Q: What does N12 give for CaLa2Ni2 in Cmmm?
A: The cell volume per atom is 26 Å³/atom.

Task: estimate the DFT-PBEsol result for tetragonal Al1 Mg2 Rh2 in P4/mbm.
Answer: cell volume per atom 16 Å³/atom

Task: estimate the r²SCAN+D3(BJ) result for monoclinic Hf3 S4 Se2 Sn1 Te2 in Cm.
Answer: cell volume per atom 26 Å³/atom

Task: estimate the DFT-PBEsol result for InGaPSb in P3m1.
Answer: cell volume per atom 27 Å³/atom

Q: What does HSE06+D3(BJ) give for monoclinic H3 I6 Sc1 Y2 in Cm?
A: The cell volume per atom is 24 Å³/atom.

Task: estimate the MACE-MPA-0 (machine-learned potential) result for tetragonal Ga1 Na1 Se2 in I$\bar{4}$2d.
Answer: cell volume per atom 27 Å³/atom

Task: estimate the EAM (force field) result for monoclinic Ag1 Co6 Cu4 Ni1 in Cm.
Answer: cell volume per atom 12 Å³/atom

Task: estimate the PET-OMAD-S (machine-learned potential) result for tetragonal Pd2 Pt1 Zr1 in P4/mmm.
Answer: cell volume per atom 16 Å³/atom

Task: estimate the DFT-r2SCAN result for tetragonal La2 Ni2 O5 in P4$_2$/m.
Answer: cell volume per atom 13 Å³/atom

Q: What does DFT-r2SCAN give for tetragonal Al2 Co1 Fe1 Mn2 in P4mm (remark: doubtful: the cell isn't fully relaxed)?
A: The cell volume per atom is 13 Å³/atom.

Task: estimate the DFT-r2SCAN result for BaSr2Fe2Si4O14 in C2.
Answer: cell volume per atom 13 Å³/atom

Q: What does PET-MAD-S 1.6 (machine-learned potential) give for orthorhombic Br6 Cs1 K1 Pb2 in Amm2?
A: The cell volume per atom is 37 Å³/atom.